formula & system & method & remark & log₁₀ k at 25 °C (barrier crossing, k in s⁻¹) & log₁₀ k at 250 °C (barrier crossing, k in s⁻¹) & log₁₀ k at 600 °C (barrier crossing, k in s⁻¹) \\
\hline
H-terminated Si(110) (one H per surface Si atom) & etch step (*Si)(*SiH)SiI2 → the surface without it + SiI2(g) (SiI2 leaving; once the site has reacted with 1 HI), simulation cell of 1.25 nm² & transition-state theory on rev-vdW-DF2//r2SCAN+rVV10 & r2SCAN+rVV10 missed its lab check on barriers; its electronic state is in doubt & -4.7 & 3.3 & 7.6 \\